Simulation summary

When Pb4S3SeTe4 (space group P3m1) is calculated with rVV10, the formation energy is -0.07 eV/atom.